DFT results

We ran harmonic transition-state theory on optB88-vdW//rev-vdW-DF2 on the reaction Ir(Cp)* + O* → Ir(cyclo[CCHCHCHCH])* + OH* on Ir(111) (remark: the same calculation in rev-vdW-DF2 missed its lab check on barriers) and found that its log₁₀(k_1/s⁻¹), forward step, per site with θ = 1 for each adsorbed reactant, T = 200 °C is -7.0, its log₁₀(k_1/s⁻¹), forward step, per site with θ = 1 for each adsorbed reactant, T = 300 °C is -3.6, its log₁₀(k_1/s⁻¹), forward step, per site with θ = 1 for each adsorbed reactant, T = 400 °C is -1.2 and its log10 of the reverse rate constant in s⁻¹ at 300 °C, per site at unit coverages is 6.2. We ran transition-state theory on r2SCAN+rVV10 on a single Mo adatom at a close-packed step, with Bi in every second site of its edge, of Mo(110) (remark: this method missed its lab check on barriers; the adatom is metastable, as it's lower once it enters or rearranges the surface; the slab's magnetism may be an artefact; the added element's arrangement is assumed) and found that its single-path hop rate of a step-attached adatom along the step foot at 25 °C is 0.24 s⁻¹, its single-path hop rate of a step-attached adatom along the step foot at 100 °C is 93 s⁻¹, its single-path hop rate of a step-attached adatom along the step foot at 250 °C is 83000 s⁻¹ and its single-path hop rate of a step-attached adatom along the step foot at 400 °C is 3.6e+06 s⁻¹. We ran HSE06 on r2SCAN+rVV10 geometries on anatase TiO₂:Te (4 Te_Ti per 8 f.u.) (one SQS supercell, lattice and ions fully relaxed) (remark: the same calculation in r2SCAN+rVV10 missed its lab check; functionals give different forms of the rutile cell; the anatase cell is partly reconstructed; functionals give different forms of the anatase cell; these methods wrongly put other TiO2 phases below rutile) and found that its total-energy difference (this phase minus rutile) is -120.7 meV per formula unit. When a surface Ga atom (bonded to 4 O, and to C of the adsorbate; 1.6 Å below the adsorbate-free surface's top heavy atom) beside intact adsorbed (3-dimethylaminopropyl)dimethylindium on bare amorphous InGaZnO4 (coverage 0.86 per nm²) is calculated with PBEsol ΔSCF on r2SCAN+rVV10 geometries (remark: its lab check passed, but had no case like this; one small patch, and a learned potential made the glass; partly dissociated, with a bond stretched by over 18%; at best metastable, as a reacted form is lower), the Ga 2p3/2 CLS relative to the substrate component is -0.45 eV. When Sc on Si's site in diamond cubic Si [Fd-3m] (charge +1, Sc relaxed off the site, no free-carrier scattering) is calculated with r2SCAN + T-matrix and Boltzmann transport (remark: this method missed its lab check on dopants that give free carriers; rough, as its electronic state depends on the k-points; rough, as an atom is too loosely held to be harmonic; sensitive to a small gap between the defect's levels), the defect concentration n_d that lowers κ_L by 10% at room temperature is 1.9e+18 cm^-3 and the defect concentration n_d that lowers κ_L by 50% at room temperature is 3.7e+19 cm^-3. When the reaction H2 → H* + H* (on the surface's metal atoms) on W(110), with half a layer of O in threefold hollows (2×1) (1.13 nm² cell, gas at 10 Pa) is calculated with transition-state theory on r2SCAN+rVV10 (remark: this method missed its lab check on barriers), the log10(ν / s⁻¹) of the reaction out of the adsorbed state at 250 °C is 10.4 and the base-10 logarithm of the unimolecular rate constant from the adsorbed state in s⁻¹ at 250 °C is 9.8. We ran r2SCAN+rVV10//rev-vdW-DF2 on TiCl₃* on Si-terminated C54-TiSi₂(111) precovered with 13.2 Si*/nm² (simulation cell of 1.36 nm² in the surface plane) (remark: the same calculation in rev-vdW-DF2 missed its lab check on clean surfaces; the search may have missed a lower arrangement of the layer) and found that its ΔE_ads (negative for stable adsorption) is -2.13 eV and its shift in adsorption energy vs. the clean surface (positive if weaker) is -0.34 eV. We ran r2SCAN on r2SCAN+rVV10 geometries on a C atom (in C2H6N; bonded to 3 H and N; one of 2 alike) of the adsorbed product of the step SiMe3* → SiMe2* + Me* (earlier: SiMe3(NMe2) dissociates at its bond to NMe2) on bare Cu(111) (coverage 1.14 per nm²) (remark: the product may have lower forms) and found that its ground-state Bader charge of C is 0.37 e, its Bader atomic charge q(C) in the core-hole final state, hole charge counted is -0.75 e and its increase in the adsorbate's Bader electron population with the core hole (an overestimate of the charge transfer) is 0.60. When the gas-phase dissociative ionization e⁻ + MoO2Cl2(AsH3) → MoO2Cl2 + AsH3⁺ + 2 e⁻ is calculated with B2GP-PLYP-D3(BJ)//ωB97X-D3(BJ) (remark: not checked against measurements), the thermochemical threshold at 0 K is 9.87 eV. We ran PBEsol on r2SCAN+rVV10 geometries on rutile-phase TiO₂ with 1 substitutional Sn on the Ti sublattice per 8-formula-unit supercell (stress-free, space group C2/m, the ideal rutile cell's axes a ≤ b) (remark: this method missed its lab check) and found that its aa component of the electronic dielectric tensor is 6.81, its high-frequency dielectric constant along b is 6.81 and its electronic (ion-clamped) permittivity along c is 8.07. When one H2O molecule in a-Si₄O₅N₂ (at the migration bottleneck of one glass model, inside a ring with 8 Si, 3 N and 5 O members, centred 2.07 Å from the nearest atom before gas insertion, tightest contact 1.73 Å from guest H to host O) is calculated with PBE0-D3(BJ) on r2SCAN+rVV10 geometries (remark: not checked against measurements; a learned potential made the glass; for the intact gas, which may also react with the glass; a lower path may be missing), the permeation energy barrier ΔE_perm (top of the easiest pathway through the glass, with the free gas as zero) is 1.01 eV and the activation energy for diffusion, from the most stable site to the top of the easiest path through the glass is 1.60 eV. We ran r2SCAN+rVV10 on the reaction HBr(g) → Br(surface) + 1/2 H2(g) on otherwise bare NiSi(010) slab (Pnma, with b the smallest lattice parameter) carrying 3.5 Br adatoms per nm² (lateral cell area of 1.13 nm²) (remark: not checked against measurements; a rebuilt layer, which a real surface needn't reach; the starting surface has a lower form) and found that its coverage-averaged reaction energy, 0 → this coverage is -1.58 eV. We ran DFT (r2SCAN) on an O atom (bonded to 1 In and 2 Ga; 3.87 Å from the defect) at an O vacancy holding one H (charge +1; as H on metal; the missing O was bonded to 1 In and 2 Ga; nearest metals Ga at 1.8 Å, Ga at 2.2 Å, In at 2.5 Å, Ga at 2.8 Å and In at 3.6 Å) in amorphous In-Ga mixed oxide with a molar In-to-Ga ratio of 1:1 (remark: such values missed their lab check; a learned potential made the glass) and found that its C_Q(¹⁷O) is 4.15 MHz and its EFG tensor asymmetry is 0.60. We ran RPBE//r2SCAN+rVV10 on the reaction Hf(C2H5)* + F* + Zn(C2H5)2(g) → Hf(C2H5)2* + ZnF(C2H5)(g) at a top Hf atom (originally bonded to 5 F and 1 O) on amorphous HfO₂ surface with an F coverage of 6.7 nm⁻² (lateral cell area of 1.19 nm²) (remark: not checked against measurements; a state may be metastable; one patch of a glass that a learned potential made; the surface is metastable, as it has a lower form) and found that its reaction energy of the ligand's uptake is 1.76 eV. We ran PW6B95-D3(BJ)//ωB97X-D3(BJ) on the gas-phase protolysis MoCp(CO)2(NO) + HCl → MoCl(CO)2(NO) + CpH (remark: the same calculation in ωB97M-V missed its lab check on transition metals' reaction enthalpies) and found that its ΔH_r(T = 298 K) is 102.8 kJ/mol. We ran CCSD(T)//ωB97X-D3(BJ) on the gas-phase dissociative ionization e⁻ + PdI → Pd + I⁺ + 2 e⁻ (remark: not checked against measurements; includes a large, rough spin-orbit shift) and found that its thermochemical threshold at 0 K is 12.30 eV. When an O atom (bonded to 1 Ga and 2 Zn; 3.58 Å from the defect) at interstitial H (charge -1; as a hydroxyl; nearest metals Ga at 2.4 Å, Zn at 2.5 Å, Zn at 2.5 Å, Zn at 2.6 Å and Zn at 3.0 Å) in amorphous Ga-Zn mixed oxide with a molar Ga-to-Zn ratio of 1:5 is calculated with DFT (r2SCAN) (remark: such values missed their lab check; a learned potential made the glass; it may ionize in a larger cell; metals trap two of the electrons, and in HSE06 such forms are almost never as stable as charge +1; includes a lasting rearrangement of the glass), the C_Q(¹⁷O) is 5.15 MHz and the EFG tensor asymmetry is 0.27. We ran LAK on r2SCAN geometries on an In atom (bonded to 5 O; 3.39 Å from the defect) at an O vacancy (charge +2; the missing O was bonded to 3 In and 1 Zn; nearest metals Zn at 2.5 Å, In at 2.6 Å, In at 2.7 Å, In at 2.7 Å and In at 3.0 Å) in amorphous In-Zn mixed oxide with a molar In-to-Zn ratio of 5:1 (remark: such values missed their lab check, which had only other elements; a learned potential made the glass) and found that its C_Q(¹¹⁵In) is -245 MHz. We ran harmonic transition-state theory on r2SCAN+rVV10//rev-vdW-DF2 on the reaction cyclo[C(C)CCC(C)CHCH]* → CCCHCHC(C)CC* on Ru(10-15) (remark: the same calculation in rev-vdW-DF2 missed its lab check on barriers) and found that its base-10 logarithm of the forward reaction rate constant in s⁻¹ at 200 °C is 0.2, its base-10 logarithm of the forward reaction rate constant in s⁻¹ at 300 °C is 2.6, its base-10 logarithm of the forward reaction rate constant in s⁻¹ at 400 °C is 4.3 and its log10 k_b(300 °C) in s⁻¹, backward reaction is -2.8. We ran DFT (r2SCAN) on ScPdZn [Cmcm, no. 63] (r2SCAN-relaxed structure, a < c < b) and found that its resistivity–mean free path product for transport along a, constant-λ approximation is 10.3 ×10⁻¹⁶ Ω m², its ρ₀λ product along b (constant mean free path approximation) is 13.3 ×10⁻¹⁶ Ω m², its c-axis ρ₀λ figure of merit in the constant-mean-free-path approximation is 14.1 ×10⁻¹⁶ Ω m² and its constant-mean-free-path ρλ (harmonic mean over the three principal axes) is 12.4 ×10⁻¹⁶ Ω m². We ran TASK on r2SCAN geometries on InGaZnO₄:H (R3m, 2.78% substitution on the O site, [H] = 1.4×10²¹ cm⁻³) (crystal with Ga and Zn in separate layers, periodic array of neutral dopants, site beside 1 Ga and 3 Zn, at the undoped r2SCAN lattice, site symmetry m, no spin-orbit coupling) (remark: not checked against measurements) and found that its number of free electrons per dopant atom is 1. When MoPt [Pmma, no. 51] is calculated with r2SCAN+SOC (remark: not checked against measurements), the electron-phonon coupling parameter is 0.409, the λ_tr (∥ a) is 0.414, the b-axis transport EPC constant is 0.570, the transport electron-phonon coupling constant λ_tr along c is 0.385 and the logarithmic average phonon frequency ω_log is 19.0 meV. When iodine transfer from adsorbed SiHI to the Si-terminated TiSi(210) surface (b < c < a setting) to form adsorbed SiH is calculated with rev-vdW-DF2 (remark: this method missed its lab check; the saddle has no imaginary mode on a rigid slab), the barrier height from the adsorbed reactant to the transition state is 0.24 eV. When interstitial F in ordered Hf₀.₅Zr₀.₅O₂ [Cmmm, no. 65] (μ_i = μ_i(pure element) for every species) is calculated with r2SCAN with HSE06 band edges (remark: a lower state may be missing; not checked against measurements), the midgap formation energy is -1.33 eV and the lowest-formation-energy charge state at midgap is -1 e.